DFT results

According to r²SCAN+rVV10, interstitial As in Zn4Te3Se (space group P-43m) has a binding energy Eb of one inserted As atom of -2.56 eV, an effective volume of one added arsenic atom of 32.9 Å³ and a change in total magnetic moment of the cell on adding one As atom of 1 μB. At the r²SCAN+rVV10 level, the (103) surface of La2O (space group P4/mmm, no. 123) shows a specific surface energy of 1.04 J/m². According to rev-vdW-DF2, Ge2Te3 (space group R-3m, no. 166) has a ΔEf of -0.03 eV per atom. At the r²SCAN, with the LDA for the positron level, miassite (Rh17S15) shows a perfect-crystal positron annihilation lifetime of 148 ps. At the r2SCAN level, the (111) surface of AlCl3 (space group C2/m, no. 12) shows a specific surface energy of 0.09 J/m². According to TASK, La3ScO6 (space group R-3, no. 148) has a calculated band gap of 5.51 eV. According to r2SCAN, the (101) surface of KGaTe2 (space group I-42d, no. 122) has a specific surface energy of 0.25 J/m². At the r2SCAN level, the (310) surface of Zr4TaAl3 (space group I4/mcm, no. 140) shows a vacuum work function of 3.94 eV.